DFT results

Q: What does a learned potential, harmonic, on a structure that the potential relaxed and DFT didn't give for tetragonal ZrTi2O6 (space group P42/mnm, no. 136)?
A: The lowest optical phonon at Γ (negative if imaginary) by a learned potential is -70 cm⁻¹, the highest phonon at Γ without the LO shift by a learned potential is 820 cm⁻¹, the lowest phonon among the waves that double the cell (negative if imaginary) by a learned potential is -83 cm⁻¹, the most imaginary phonon (negative, or 0 if there is none) by a learned potential is -83 cm⁻¹ and the top of the phonon spectrum by a learned potential is 865 cm⁻¹.

Task: estimate the r2SCAN+rVV10 result for Mo4S8I (space group P2/m).
Answer: volume 21.1 Å³ per atom